DFT results

formula & space group & system & functional & remark & result \\
\hline
ordered Ta$_{0.5}$Nb$_{0.5}$As$_{0.5}$P$_{0.5}$ & Imm2 & ε$_{biax}$ = +3% in the (010) plane & DFT (PBE) & doubtful & density of states within about 0.2 eV of the Fermi level 0.146 states/eV per atom \\
BaTi$_2$SnO$_6$ (barium titanium tin oxide) & P4/mmm & - & DFT (PBEsol) & - & lattice constant a 3.940 Å; lattice constant c 7.864 Å; density 6.090 g/cm³; mean distance to the nearest neighbour 2.122 Å \\
Ba2AlPSe6 & P4/mmm & - & PET-OMat-S (machine-learned potential) & without LO-TO splitting & top optical phonon 234 cm-1 \\
rutile O$_2$Sn & - & -3% [001] uniaxial strain & DFT-LDA & - & energy relative to the unstrained cell 11.59 meV/atom; uniaxial stress, positive in tension -10.73 GPa \\
Cs$_2$PdC$_2$ (cesium palladium carbide) & P$\bar{3}$m1 & P = 1 GPa & HSE06@PBE & - & calculated band gap 2.76 eV \\
TaWN (tantalum tungsten nitride) & P3m1 & - & PET-OMAD-S (machine-learned potential) & - & volume 12.6 Å³/atom \\
ordered Cd$_{0.25}$Zn$_{0.75}$Se & R3m & - & DFT (PBE) & - & hole mass (harmonic mean over directions) 0.239 m_e \\
rock salt CHf & - & ε$_{biax}$ = +0.5% in the (001) plane & r2SCAN meta-GGA & - & calculated band gap 0.00 eV \\